formula	space group	functional	result
Nb<sub>3</sub>AsS<sub>6</sub>	P6<sub>3</sub>/mcm	DFT-r2SCAN	calculated smallest direct gap 0.29 eV
Pd<sub>3</sub>Ni<sub>3</sub>Hf<sub>2</sub>	P3m1	DFT-r2SCAN	shear modulus G 91 GPa; E-modulus 238 GPa